First-principles data

PBEsol ΔSCF on r2SCAN+rVV10 geometries run on amorphous SiO2 with 4.1 OH groups/nm², N atom (in C6H16HfN2; bonded to 2 C and Hf; one of 2 alike) of the adsorbed product of the step O-H* + O-Hf(NEtMe)3* → (O)2Hf(NEtMe)2* + HNEtMe (earlier: Hf(NEtMe)4 binds at O-H and loses NEtMe as HNEtMe), surface coverage 0.69 nm⁻² (remark: not checked against measurements; one small patch, and a learned potential made the glass; the surface is metastable, as it has a lower form; the product may have lower forms) finished: core-level N 1s binding-energy shift (relative to N bonded to 2 C and Hf in gaseous Hf(NEtMe)4) = 0.45 eV